Compound  Symmetry  System  Method  Remark  Result
CoNi₃Al₄  #47  Li substituting for Ni (site 2 of 2), substituted fraction x = 1/12  HSE  doubtful: the cells may be in different spin or electronic states, so their differences needn't come from the stated change  density of states within about 0.4 eV of the Fermi energy 0.225 states/eV per atom; net μ_spin per cell 7.831 Bohr magnetons
Pt2Si  I4/mmm  Ga substituting for Pt, 12.5% Ga  AM05  -  density of states within about 0.4 eV of the Fermi energy 0.376 states/eV per atom
Fe₄RuSi₇  #139  mid pair  SCAN  -  density of states within about 0.4 eV of the Fermi energy 0.476 states/eV per atom; degree of spin polarisation around E_F -6.36 %; net μ_spin per cell 3.428 Bohr magnetons; maximum local spin moment 0.765 Bohr magnetons
Hf₃C  #182  -  r²SCAN  -  density of states within about 0.4 eV of the Fermi energy 0.794 states/eV per atom; G_Hill 70.40 GPa; polycrystalline Young's modulus (Hill) 182.7 GPa; C11 252.2 GPa; C12 107.0 GPa; C13 90.08 GPa
ZnWN₂  #186  Si substituting for N (6-fold site), with 6.25% silicon  GGA-PBEsol  -  density of states within about 0.4 eV of the Fermi energy 0.112 states/eV per atom
MgV₂O₄  #141  Pb substituting for vanadium, substituted fraction x = 1/8  HSE  -  density of states within about 0.4 eV of the Fermi energy 0.150 states/eV per atom; degree of spin polarisation around E_F 26.95 %; net μ_spin per cell 1 Bohr magnetons; maximum local spin moment 1.644 Bohr magnetons
Ca₂RhGeSn  #12  neutral Ge monovacancy, 30-atom host supercell  r²SCAN  -  density of states within about 0.4 eV of the Fermi energy 0.483 states/eV per atom
Nb₃W₃Mo₂  #166  neutral Mo antisite on the W site (next to 6 Nb and 2 W), 32-atom host supercell  MS0  -  density of states within about 0.4 eV of the Fermi energy 0.536 states/eV per atom
HfIrCu₄  #216  Nb substituting for Hf, substituted fraction x = 1/4  GGA-PBEsol  -  density of states within about 0.4 eV of the Fermi energy 0.548 states/eV per atom
Au7Zn  Fm-3m  Hg substituting for Zn, 1 in 4  GGA-PBEsol  -  density of states within about 0.4 eV of the Fermi energy 0.309 states/eV per atom
Ru₃NiAl₆  #38  neutral Ru monovacancy (next to 9 Al, 1 Ni and 4 Ru), 30-atom host supercell  r²SCAN-L  -  density of states within about 0.4 eV of the Fermi energy 0.372 states/eV per atom
V₄ZnGeC₂  #187  N substituting for C, substituted fraction x = 1/8  GGA-PBEsol  -  density of states within about 0.4 eV of the Fermi energy 0.648 states/eV per atom
AgBrCl  -  neutral Cl monovacancy in a sheet, 36-atom host supercell  HSEsol  doubtful: the run may have ended in a false, metastable or unconverged electronic or spin state  density of states within about 0.4 eV of the Fermi energy 0.643 states/eV per atom
HfNi₆Sb  #123  -  r²SCAN+rVV10+SOC  -  density of states within about 0.4 eV of the Fermi energy 0.531 states/eV per atom
Ba₅V₅O₁₄  #164  S substituting for vanadium (site 2 of 3), substituted fraction x = 1/5  r²SCAN  doubtful  density of states within about 0.4 eV of the Fermi energy 0.144 states/eV per atom; degree of spin polarisation around E_F 97.02 %; net μ_spin per cell 6 Bohr magnetons
Sb₆S₂Se₂Te₅  #2  neutral Se antisite on the Sb site (next to 1 S), 30-atom host supercell  HISS  -  density of states within about 0.4 eV of the Fermi energy 0.116 states/eV per atom